methyl-functionalized amorphous SiO2 (model of SiOCH) with 2.8 Si-CH3/nm² and 1.4 OH/nm², reaction O-H* + RuCpEt(CO)2 → O-Ru(C5H5)(CO)2* + C2H6 (RuCpEt(CO)2 = dicarbonyl(cyclopentadienyl)(ethyl)ruthenium) at a full inhibitor layer of acetic acid (bound by AcOH + OH* → C2H3O2* + H2O; 0.7 per nm²), A = 1.45 nm², P = 10 Pa by transition-state theory on HSE06-D3(BJ)//r²SCAN+rVV10 (remark: not checked against measurements; one patch of a glass that a learned potential made; the slab may have a lower form; with estimated vibrations) => common logarithm of the net per-site reaction rate in s⁻¹ at 150 °C, competition from other reactions ignored -21.9, common logarithm of the net per-site reaction rate in s⁻¹ at 250 °C, competition from other reactions ignored -18.0, common logarithm of the net per-site reaction rate in s⁻¹ at 350 °C, competition from other reactions ignored -15.3
β-Si3N4(0001) surface terminated with 6.0 OH nm⁻² and 6.0 NH nm⁻², reaction O-H* + Ru(chd)(CO)3 → O-Ru(CO)3(chd·H)* (Ru(chd)(CO)3 = tricarbonyl(1,3-cyclohexadiene)ruthenium), A = 1.50 nm², P = 10 Pa by transition-state theory on HSE06-D3(BJ)//r²SCAN+rVV10 (remark: r2SCAN+rVV10 missed its lab check on sticking probabilities; a lower path may exist; the product can fall back, so it assumes a further step that takes 1 s; the slab has a lower form; with estimated vibrations) => common logarithm of the net per-site reaction rate in s⁻¹ at 150 °C, competition from other reactions ignored -14.4, common logarithm of the net per-site reaction rate in s⁻¹ at 250 °C, competition from other reactions ignored -14.3, common logarithm of the net per-site reaction rate in s⁻¹ at 350 °C, competition from other reactions ignored -14.3, common logarithm of the net per-site reaction rate in s⁻¹ at 450 °C, competition from other reactions ignored -14.2
bare Ru(0001), reaction HfI4 → HfI4* (between the inhibitors) at a full inhibitor layer of 3-hexyne (bound by hexyne → C6H9* + ½ H2; 3.2 per nm²), less one molecule per cell,, 1.57 nm² cell, gas at 10 Pa by transition-state theory on optB88-vdW//r²SCAN+rVV10 (remark: not checked against measurements; from a constrained structure, not a true saddle; the inhibitors move aside, over an unknown barrier; the top may be a constrained point on the way into the layer; with estimated vibrations) => common logarithm of the net per-site reaction rate in s⁻¹ at 150 °C, competition from other reactions ignored 0.1, common logarithm of the net per-site reaction rate in s⁻¹ at 250 °C, competition from other reactions ignored -0.1, common logarithm of the net per-site reaction rate in s⁻¹ at 350 °C, competition from other reactions ignored -0.2
amorphous HfO2 with 6.7 OH per nm², reaction [C5H7O2]* + Hf(MeCp)2Me(OMe) → Me* + [C5H7O2]Hf(MeCp)2(OMe)* (Hf(MeCp)2Me(OMe) = methoxo(methyl)bis(methylcyclopentadienyl)hafnium) at a full inhibitor layer of acetylacetone (enol) (bound by Hacac + OH* → C5H7O2* + H2O; 3.3 per nm²), 1.19 nm² cell, gas at 10 Pa by transition-state theory on ωB97M-V//r²SCAN+rVV10 (remark: not checked against measurements; a product has no bond to the surface, and might desorb; an unconfirmed saddle; one patch of a glass that a learned potential made; the product can fall back, so it assumes a further step that takes 1 s; with estimated vibrations) => common logarithm of the net per-site reaction rate in s⁻¹ at 150 °C, competition from other reactions ignored -19.4, common logarithm of the net per-site reaction rate in s⁻¹ at 250 °C, competition from other reactions ignored -16.7, common logarithm of the net per-site reaction rate in s⁻¹ at 350 °C, competition from other reactions ignored -16.5
amorphous WO3 with 4.1 OH per nm² (a model of tungsten's native oxide), reaction O-[C5H13O2Si]* + Ru(EtCp)2 → O-Ru(EtCp)* + [C5H13O2Si]EtCp (Ru(EtCp)2 = bis(ethylcyclopentadienyl)ruthenium) at a full inhibitor layer of trimethoxy(propyl)silane (bound by Si(nPr)(OMe)3 + H* → SiC5H13O2* + CH4O; 2.0 per nm²), less one molecule per cell,, 1.46 nm² cell, gas at 10 Pa by transition-state theory on HSE06-D3(BJ)//r²SCAN+rVV10 (remark: not checked against measurements; from a constrained structure, not a true saddle; one patch of a glass that a learned potential made; the final products' energy is unknown; with estimated vibrations) => common logarithm of the net per-site reaction rate in s⁻¹ at 150 °C, competition from other reactions ignored -51.5, common logarithm of the net per-site reaction rate in s⁻¹ at 250 °C, competition from other reactions ignored -41.9, common logarithm of the net per-site reaction rate in s⁻¹ at 350 °C, competition from other reactions ignored -35.4
bare Mo(110), reaction triazole → C2H2N3* + H* (by C-H scission; triazole = 1,2,4-triazole), 1.12 nm² cell, gas at 10 Pa by transition-state theory on optB88-vdW//r²SCAN+rVV10 (remark: r2SCAN+rVV10 missed its lab check on sticking probabilities; with estimated vibrations) => common logarithm of the net per-site reaction rate in s⁻¹ at 150 °C, competition from other reactions ignored 4.3, common logarithm of the net per-site reaction rate in s⁻¹ at 250 °C, competition from other reactions ignored 4.4, common logarithm of the net per-site reaction rate in s⁻¹ at 350 °C, competition from other reactions ignored 4.4, common logarithm of the net per-site reaction rate in s⁻¹ at 450 °C, competition from other reactions ignored 4.4
pristine Cu(111), reaction SiH3(NSi2H6) → SiH3* + NSi2H6*, A = 0.88 nm², P = 10 Pa by transition-state theory on r²SCAN+rVV10 (remark: this method missed its lab check on sticking probabilities; the product can fall back, so it assumes a further step that takes 1 s; with estimated vibrations) => common logarithm of the net per-site reaction rate in s⁻¹ at 150 °C, competition from other reactions ignored -5.4, common logarithm of the net per-site reaction rate in s⁻¹ at 250 °C, competition from other reactions ignored -5.9, common logarithm of the net per-site reaction rate in s⁻¹ at 350 °C, competition from other reactions ignored -7.4, common logarithm of the net per-site reaction rate in s⁻¹ at 450 °C, competition from other reactions ignored -8.4
bare W(110), reaction [C4H10O3P]H* + Hf(NMe2)4 → [C4H10O3P]Hf(NMe2)3* + HNMe2 (Hf(NMe2)4 = tetrakis(dimethylamido)hafnium) at a full inhibitor layer of butylphosphonic acid (bound by BuPO3H2 → PC4H10O3* + ½ H2; 5.4 per nm²), less one molecule per cell,, 1.48 nm² cell, gas at 10 Pa by transition-state theory on rev-vdW-DF2//r²SCAN+rVV10 (remark: not checked against measurements; a chelated product may be lower; a product has no bond to the surface, and might desorb; other bonds change too; the reference layer relaxed to a lower form; with estimated vibrations) => common logarithm of the net per-site reaction rate in s⁻¹ at 150 °C, competition from other reactions ignored -18.3, common logarithm of the net per-site reaction rate in s⁻¹ at 250 °C, competition from other reactions ignored -16.1, common logarithm of the net per-site reaction rate in s⁻¹ at 350 °C, competition from other reactions ignored -14.6
amorphous TiO2 with 4.1 OH/nm², reaction O-[C5H13O2Si]* + MoO2Cl2 → O-MoOCl2(O[C5H13O2Si])* at a full inhibitor layer of trimethoxy(propyl)silane (bound by Si(nPr)(OMe)3 + H* → SiC5H13O2* + CH4O; 2.0 per nm²), A = 1.46 nm², P = 10 Pa by transition-state theory on rev-vdW-DF2//r²SCAN+rVV10 (remark: not checked against measurements; an unconfirmed saddle; one patch of a glass that a learned potential made; the product can fall back, so it assumes a further step that takes 1 s; with estimated vibrations) => common logarithm of the net per-site reaction rate in s⁻¹ at 250 °C, competition from other reactions ignored -10.0, common logarithm of the net per-site reaction rate in s⁻¹ at 400 °C, competition from other reactions ignored -10.9, common logarithm of the net per-site reaction rate in s⁻¹ at 550 °C, competition from other reactions ignored -11.4
Si(100)-(2×1), with one OH and one H on each dimer, and every OH on the same side of the row, reaction BuSH → SBu* + H* (by S-H scission, opening one of the surface's Si-Si bonds; BuSH = butanethiol), 1.18 nm² cell, gas at 10 Pa by transition-state theory on optB88-vdW//r²SCAN+rVV10 (remark: r2SCAN+rVV10 missed its lab check on sticking probabilities; the product can fall back, so it assumes a further step that takes 1 s; with estimated vibrations) => common logarithm of the net per-site reaction rate in s⁻¹ at 150 °C, competition from other reactions ignored -12.4, common logarithm of the net per-site reaction rate in s⁻¹ at 250 °C, competition from other reactions ignored -10.6, common logarithm of the net per-site reaction rate in s⁻¹ at 350 °C, competition from other reactions ignored -10.9, common logarithm of the net per-site reaction rate in s⁻¹ at 450 °C, competition from other reactions ignored -11.5
amorphous Al2O3 with 7.2 OH/nm², reaction O-H* + Ru(cymene)(chd) → O-Ru(cymene)(chd·H)* (Ru(cymene)(chd) = (1,3-cyclohexadiene)(p-cymene)ruthenium), A = 1.11 nm², P = 10 Pa by transition-state theory on rev-vdW-DF2//r²SCAN+rVV10 (remark: this method missed its lab check on sticking probabilities; a lower path may exist; crowded by its periodic images; includes a surface proton's move; one patch of a glass that a learned potential made; the product can fall back, so it assumes a further step that takes 1 s; the saddle may be that of another motion; the slab has a lower form) => common logarithm of the net per-site reaction rate in s⁻¹ at 150 °C, competition from other reactions ignored -13.0, common logarithm of the net per-site reaction rate in s⁻¹ at 250 °C, competition from other reactions ignored -13.6, common logarithm of the net per-site reaction rate in s⁻¹ at 350 °C, competition from other reactions ignored -14.0, common logarithm of the net per-site reaction rate in s⁻¹ at 450 °C, competition from other reactions ignored -14.3
clean TiN (100) facet, reaction MoO2Cl2 → MoO2Cl* + Cl*, A = 1.16 nm², P = 10 Pa by transition-state theory on r²SCAN+rVV10 (remark: this method missed its lab check on sticking probabilities; the product can fall back, so it assumes a further step that takes 1 s) => common logarithm of the net per-site reaction rate in s⁻¹ at 150 °C, competition from other reactions ignored -6.7, common logarithm of the net per-site reaction rate in s⁻¹ at 250 °C, competition from other reactions ignored -5.3, common logarithm of the net per-site reaction rate in s⁻¹ at 350 °C, competition from other reactions ignored -4.4, common logarithm of the net per-site reaction rate in s⁻¹ at 450 °C, competition from other reactions ignored -3.7
Cu2O(100) slab with 5.6 bridge-bonded OH per nm² (native Cu oxide model), reaction Hf(NMe2)4 → Hf(NMe2)3* + NMe2* (Hf(NMe2)4 = tetrakis(dimethylamido)hafnium) at a full inhibitor layer of aniline (bound by aniline + OH* → C6H6N* + H2O; 4.2 per nm²), less one molecule per cell,, A = 1.43 nm², P = 10 Pa by transition-state theory on HSE06-D3(BJ)//r²SCAN+rVV10 (remark: not checked against measurements; a product has no bond to the surface, and might desorb; a surface atom is drawn up, over an unknown barrier; from a constrained structure, not a true saddle; the product can fall back, so it assumes a further step that takes 1 s; the top may be a constrained point on the way into the layer; with estimated vibrations) => common logarithm of the net per-site reaction rate in s⁻¹ at 150 °C, competition from other reactions ignored -24.5, common logarithm of the net per-site reaction rate in s⁻¹ at 250 °C, competition from other reactions ignored -21.1, common logarithm of the net per-site reaction rate in s⁻¹ at 350 °C, competition from other reactions ignored -19.4
bare C54-TiSi2(001), reaction MoO2Cl2 → MoO2Cl* + Cl* at a full inhibitor layer of ethanol (bound by EtOH → C2H5O* + H*; 5.1 per nm²), less one molecule per cell,, 1.57 nm² cell, gas at 10 Pa by transition-state theory on optB88-vdW//r²SCAN+rVV10 (remark: not checked against measurements; an unconfirmed saddle; other bonds change too; the inhibitors move aside, over an unknown barrier; the product can fall back, so it assumes a further step that takes 1 s; the slab has a lower form; with estimated vibrations) => common logarithm of the net per-site reaction rate in s⁻¹ at 250 °C, competition from other reactions ignored 4.0, common logarithm of the net per-site reaction rate in s⁻¹ at 400 °C, competition from other reactions ignored 2.2, common logarithm of the net per-site reaction rate in s⁻¹ at 550 °C, competition from other reactions ignored -0.7
non-crystalline RuO2 skin on Ru(0001) carrying 3.8 OH groups per nm² (native oxide of ruthenium, modelled), reaction HfCl4 → HfCl3* + Cl* at a full inhibitor layer of bis(dimethylamino)dimethylsilane (bound by SiMe2(NMe2)2 + H* → SiC4H12N* + C2H7N; 1.9 per nm²), A = 1.57 nm², P = 10 Pa by transition-state theory on rev-vdW-DF2//r²SCAN+rVV10 (remark: not checked against measurements; its electronic state is in doubt; one patch of a glass that a learned potential made; the product can fall back, so it assumes a further step that takes 1 s; with estimated vibrations) => common logarithm of the net per-site reaction rate in s⁻¹ at 150 °C, competition from other reactions ignored 0.9, common logarithm of the net per-site reaction rate in s⁻¹ at 250 °C, competition from other reactions ignored -2.1, common logarithm of the net per-site reaction rate in s⁻¹ at 350 °C, competition from other reactions ignored -4.2
AlN(0001), with NH2 on three in four of the top Al atoms and NH3 on the rest, carrying the product of Mo(CO)6 → Mo(CO)5* + CO, reaction Mo(CO)5* + H2 → Mo(CO)5(H2) (which leaves the surface), A = 1.00 nm², P = 10 Pa by transition-state theory on rev-vdW-DF2//r²SCAN+rVV10 (remark: not checked against measurements; the polar slab has an unscreened field) => common logarithm of the net per-site reaction rate in s⁻¹ at 150 °C, competition from other reactions ignored -6.0, common logarithm of the net per-site reaction rate in s⁻¹ at 250 °C, competition from other reactions ignored -4.0, common logarithm of the net per-site reaction rate in s⁻¹ at 350 °C, competition from other reactions ignored -2.6, common logarithm of the net per-site reaction rate in s⁻¹ at 450 °C, competition from other reactions ignored -1.6
hydroxylated monoclinic ZrO2(-111), with 4.5 bridging OH per nm², reaction [C4H10O3P]H* + Hf(NMe2)4 → [C4H10O3P]Hf(NMe2)3* + HNMe2 (Hf(NMe2)4 = tetrakis(dimethylamido)hafnium) at a full inhibitor layer of butylphosphonic acid (bound by BuPO3H2 + OH* → PC4H10O3* + H2O; 4.5 per nm²), less one molecule per cell,, 1.33 nm² cell, gas at 10 Pa by transition-state theory on ωB97M-V//r²SCAN+rVV10 (remark: not checked against measurements; a chelated product may be lower; from a constrained structure, not a true saddle; the reference layer relaxed to a lower form; the top may be a constrained point on the way into the layer; with estimated vibrations) => common logarithm of the net per-site reaction rate in s⁻¹ at 150 °C, competition from other reactions ignored 1.4, common logarithm of the net per-site reaction rate in s⁻¹ at 250 °C, competition from other reactions ignored -0.4, common logarithm of the net per-site reaction rate in s⁻¹ at 350 °C, competition from other reactions ignored -1.7